DFT results

Compound & Symmetry & Case & measured & Functional & Remark & Theoretical bandgap energy [eV] \\
\hline
PtAgCu2 & Pmm2 & - & - & HSE06 & - & 0.00 \\
CsScSSe & R3m & - & - & HSE06 & - & 2.34 \\
trigonal Ga5AlP3As3 & P3m1 & - & - & N12-SX & - & 1.93 \\
Ag3Be2F7 & I4/mmm & at 16 GPa & - & HSE06 & - & 2.35 \\
orthorhombic InAs & Cmcm & - & InAs (cubic, F-43m): band gap = 0.36 eV (300 K) & r2SCAN & - & 0.00 \\
orthorhombic InBi2Se4 & Pbam & in the InBi2S4 lattice & - & HSE06 & - & 0.00 \\
triclinic C10H24Cu2N4O8 & P-1 & at p = 2 GPa & - & HISS & not the ground state & 4.37 \\
monoclinic BaSrCu3O5 & C2/m & C2/m ordering, 100% unlike pairs & - & r2SCAN & - & 0.00 \\
trigonal Cu4Ag3Sn3 & P3m1 & -1.5% equibiaxial strain in (0001) & - & MS-PBEl & - & 0.00 \\
trigonal SnCd2STe2 & P-3m1 & in the SnGe2STe2 lattice & - & r2SCAN & - & 0.00 \\
Mo2Mn & I4/mmm & - & - & r2SCAN+SOC & not the ground state & 0.00 \\
orthorhombic ordered HfSi0.5Ge0.5O4 & Pmma & - & - & HSE06 & doubtful: two programs disagree under PBEsol & 3.54 \\
rhombohedral InGa6As6Sb & R3m & - & - & HSE06 & - & 0.34 \\
monoclinic CdTe2O5 & C2/c & - & - & PBEsol & - & 2.07 \\
tetragonal FeAgO4 & I-4 & -0.8% equibiaxial strain in (100) & - & LDA & - & 0.00 \\
AgCd2AlS4 & Aem2 & - & - & mTASK & - & 2.78 \\
orthorhombic Hf3Co6B3Si2Ge & Fmm2 & -0.75% equibiaxial strain in (001) & - & r2SCAN & - & 0.00 \\
PS3F & Pc & - & - & rev-vdW-DF2 & - & 1.91 \\
NaLaTi2O6 & P4/mmm & -0.8% uniaxial strain along [110] & - & PBEsol+U & - & 2.52 \\
cubic SrCu3Ge4O12 & Im-3 & - & - & MGGAC & - & 2.26 \\
rhombohedral GaAl3BAs5 & R3m & R3m ordering, 21% unlike pairs & - & HSE06 & - & 1.02 \\
tetragonal NbMoF6 & P4/mmm & - & - & vdW-DF-cx & - & 0.00 \\
cubic Cs2WBr6 & Fm-3m & - & - & HSE06 & - & 0.00 \\
Ti5Mo4Ir & P4/mmm & - & - & r2SCAN-L & - & 0.00 \\